Computed values

[rVV10] H2SO4 in C2/c, #15, external pressure of 1.5 GPa (remark: without LO-TO splitting): highest optical phonon frequency at Γ = 3020 cm-1
[r2SCAN+D3(BJ)] LuNbO4 in Cmcm (remark: without LO-TO splitting): highest optical phonon frequency at Γ = 897 cm-1
[r2SCAN+D3(BJ)] BiInSb2Se6 in R3m (remark: without LO-TO splitting): highest optical phonon frequency at Γ = 206 cm-1
[WC] Cs2CdSnCl6 in Fm-3m (remark: without LO-TO splitting): highest optical phonon frequency at Γ = 271 cm-1
[LDA] TaSe2H in R3m, on the lattice of TaS2H (remark: without LO-TO splitting): highest optical phonon frequency at Γ = 1518 cm-1
[PBEsol] YZrSnC in P63mc, #186 (remark: without LO-TO splitting): highest optical phonon frequency at Γ = 503 cm-1
[MACE-MPA-0 (machine-learned potential)] Sc4PdNi2Cu in R-3m, #166, under biaxial strain of +1% in the (10-10) plane (remark: without LO-TO splitting): highest optical phonon frequency at Γ = 207 cm-1
[PET-MAD-S 1.6 (machine-learned potential)] Cu2HgSiSe2Te2 in Fmm2, #42 (remark: without LO-TO splitting): highest optical phonon frequency at Γ = 369 cm-1
[PBEsol] Pb6SSe5 in C2/m, #12, under biaxial strain of +1% in the (100) plane (remark: without LO-TO splitting): highest optical phonon frequency at Γ = 165 cm-1
[PET-OMAD-S (machine-learned potential)] Y2PtCd in Fm-3m (remark: without LO-TO splitting): highest optical phonon frequency at Γ = 170 cm-1
[PBEsol] ordered Ta0.25Nb0.75 in P2/m, #10 (remark: without LO-TO splitting): highest optical phonon frequency at Γ = 207 cm-1
[MACE-MPA-0+D3(BJ) (machine-learned potential)] SrCa2O3 in Immm, #71 (remark: without LO-TO splitting): highest optical phonon frequency at Γ = 524 cm-1
[PBEsol] ordered Ta0.25Nb0.75As0.25P0.75 in Pmm2, #25 (remark: without LO-TO splitting): highest optical phonon frequency at Γ = 393 cm-1
[r2SCAN+D3(BJ)] ordered HfS0.5SeTe0.5 in P3m1, #156 (remark: without LO-TO splitting): highest optical phonon frequency at Γ = 296 cm-1
[PBEsol] Pd4CuIn in P3m1, #156 (remark: without LO-TO splitting): highest optical phonon frequency at Γ = 234 cm-1
[PET-OMAD-S (machine-learned potential)] CaCd2Zn2Te5 in R3m (remark: without LO-TO splitting): highest optical phonon frequency at Γ = 230 cm-1
[PET-OMAD-S+D3(BJ) (machine-learned potential)] Sc2GaAlN4 in P4/mmm (remark: without LO-TO splitting): highest optical phonon frequency at Γ = 740 cm-1
[MACE-MPA-0 (machine-learned potential)] TiCuAl in Imma, #74 (remark: without LO-TO splitting): highest optical phonon frequency at Γ = 425 cm-1
[r²SCAN] RbKPdBr4 in Pmmm, #47, shear strain of +2.25% between the [001] and [100] directions (remark: without LO-TO splitting): highest optical phonon frequency at Γ = 245 cm-1
[PET-OMat-S (machine-learned potential)] CdZnGeO4 in Imma, #74 (remark: without LO-TO splitting): highest optical phonon frequency at Γ = 601 cm-1
[PET-MAD-S 1.6 (machine-learned potential)] Li3NbTe4 in P-43m, #215 (remark: without LO-TO splitting): highest optical phonon frequency at Γ = 352 cm-1
[PBEsol] D0a NbNi3, -2% strain applied along the [010] axis (remark: without LO-TO splitting): highest optical phonon frequency at Γ = 285 cm-1
[PET-OMat-S (machine-learned potential)] ZrVIr in Imma, #74 (remark: without LO-TO splitting): highest optical phonon frequency at Γ = 308 cm-1
[r²SCAN] YbPdAg4 in F-43m, #216 (remark: without LO-TO splitting): highest optical phonon frequency at Γ = 264 cm-1